First-principles data

V3Os3Be2 (space group R32) | r²SCAN | net spin moment: 0.00 μB/atom
SrAlTaO5 (space group Cmme) | HSE06 | mean atomic volume: 15.6 Å^3/atom
Ba3SiO4Te (space group #156) | PBE | net spin moment: 0.00 μB/atom
Be2(BO3)Br (space group R32) | PBE | crystallographic density D_x: 2.71 g/cm^3 | decomposition energy (negative if stable): -65 meV/atom | cohesive energy: 5.80 eV per atom
K2Nb3Cl9 (space group #12) | r2SCAN+rVV10 | net spin moment: 0.00 μB/atom
Hg4OF2 (space group #43) | HSE06 | computed minimum direct band gap: 2.03 eV
nickel germanide (space group #129) | r²SCAN | bulk modulus: 150 GPa
RbZnSb2 (space group #129) | the learned potential PET-MAD, at its own relaxed structure and not DFT's | MLFF-relaxed volume: 32.48 Å^3/atom | formation energy of the structure optimised solely with a machine-learnt potential: -0.326 eV per atom | energy above hull after MLIP-only relaxation: 70 meV/atom
bismuth triiodide (space group #62) | r2SCAN+D4 | ΔE_f: -0.43 eV per atom; vs measured: BiI3 (R-3): formation enthalpy = -150.6 kJ/mol, or -0.3902 eV/atom (298 K)
AuCu3-type YSn3 (space group Pm-3m) | r²SCAN | crystallographic density D_x: 7.14 g/cm^3 | decomposition energy (negative if stable): 82 meV/atom | cohesive energy: 3.87 eV per atom | total density of states (TDOS) at E_F: 0.60 per eV per atom
Ta2OsAl (space group #225) | r²SCAN | mean atomic volume: 16.1 Å^3/atom
NbFe2P2 (space group #62) | r²SCAN | mean atomic volume: 12.2 Å^3/atom